Formula  Functional  Remark  Segregation energy from its most stable site in bulk Ir (negative if bound) [eV]
O diffusion along the Σ5 (210)[001] symmetric tilt grain boundary in fcc Ir  RPBE  the same calculation in r2SCAN missed its lab check  -1.24